Computed values

## Tl$_{5}$Te$_{3}$ (101) [#140]
r²SCAN+rVV10 results
electron work function: 4.33 eV

## Cs$_{12}$TiSn$_{3}$Te$_{12}$ [#1]
HSEsol results
formation energy from the elements: -1.02 eV per atom

## NbSiAs [P4/nmm], (001) surface, sites: 1
RPA, on RPBE's structures results
RPA adsorption energy of H: 0.08 eV
OH adsorption energy (RPA): 0.50 eV
ΔE_H* − ΔE_OH* at the RPA level: -0.42 eV

## KCu$_{3}$Ni$_{3}$Sc(P$_{2}$O$_{7}$)$_{4}$ [#1]
r²SCAN+U results
atomic volume: 11.0 A^3/atom

## Cs$_{4}$ZrTiAs$_{4}$ [#23]
DD-r²SCANH with spin-orbit coupling results
computed VBM–CBM gap: 1.32 eV

## Ba$_{6}$Ca$_{2}$HgSe$_{3}$O$_{18}$ [#71]
HSE results
net magnetic moment μ: 0.00 μB/atom

## TcSb [#198]
r²SCAN results
G: 39 GPa
Young's modulus (Y): 106 GPa

## CaCu2O4 [I41/a], (211) surface
r²SCAN results
γ$_{surf}$: 1.39 J m-2

## BeAl2O4 [Pnma]
DD-RSH-CAM results
computed energy by which the lowest direct gap exceeds the band gap with the DD-RSH-CAM functional: 0.00 eV

## YHfAu$_{5}$ (111) [#129]
r²SCAN results
γ$_{surf}$: 1.07 J m-2

## TmSb [Fm-3m], interstitial H
r²SCAN+rVV10 results
remark: 4f moments left out
binding energy of a single interstitial H atom: -0.99 eV
V(host + one H atom) − V(host): -1.3 Å3
net cell magnetic moment change ΔM for one added H atom: 0.00 Bohr magnetons

## AgMgAlS$_{3}$ [#20]
HSE results
computed direct gap E$_{g}$^dir: 2.81 eV
computed E$_{g}$^SOC: 2.80 eV
mass density: 3.21 g/cm3
E$_{hull}$ (compound itself excluded from the hull): 56 meV per atom

## Bi$_{16}$MoSb$_{15}$Te$_{48}$ [#8]
r²SCAN+rVV10 results
remark: the magnetic order is undecided
net magnetic moment μ: 0.04 μB/atom

## LiCuZn$_{4}$ [#38]
GGA-PBEsol results
net magnetic moment μ: 0.00 μB/atom

## LiY$_{9}$C$_{6}$ [#162]
r²SCAN results
formation energy from the elements: -0.33 eV per atom

## TlHo2(AsO4)3 [Fddd]
r²SCAN+rVV10 results
interband spacing to the next-higher band at the electron band edge: 0.46 eV
minimum VB1–VB2 splitting over states near the VBM: 0.00 eV
minimum eigenvalue of the hole effective-mass tensor: 2.85 m0
hole effective mass in the heaviest direction: 6.59 m0
depth of the highest opposite-spin valence state below the valence band maximum: 0.00 eV
VB1–VB2 splitting at the VBM: 0.20 eV